Crystal	Case	Method	Remark	Result
reaction NH* → H* + N* on Si-terminated TiSi(210) (axes b < c < a)	-	rev-vdW-DF2	-	d(N–H) at the transition state for the bond being cleaved 1.50 Å; ν_imag of the transition state (magnitude, slab frozen) 1334 cm-1; transition-state net Bader charge of the adsorbate -1.62 e; ZPE correction to the forward barrier -0.18 eV
Ti(C₂H₅)Br₃ dissociation into TiBr₃ and C₂H₅ on the Al-terminated (110) surface of γ-TiAl	-	optB88-vdW//rev-vdW-DF2	the same calculation in rev-vdW-DF2 missed its lab check	activation energy (E_a) relative to the adsorbed reactant state 0.69 eV
low-density non-crystalline InGaZnO₄ (mass density 5.53 g/cm³)	In atom (bonded to 6 O at 2.05 to 2.46 Å), quenched structure 6, no defects	LAK on r²SCAN geometries	such values missed their lab check, which had only other elements; a learned potential made the glass	¹¹⁵In C_Q 169 MHz
gaseous Sn(tBu)Cl3	-	PBE0-D3(BJ)	-	distance from the central Sn to the ligand C atom 2.167 Å; distance from the central Sn to the ligand Cl atom 2.322 Å; IAO charge on the central Sn 1.21 e; Bader partial charge on the Sn centre 1.86 e